| Compound | Space group | Case | Method | Formation energy [eV/atom] |
|---|---|---|---|---|
| PtSeTe | P3m1 | atomically thin sheet, number of layers: 1 | PBE+D3(BJ) | -0.16 |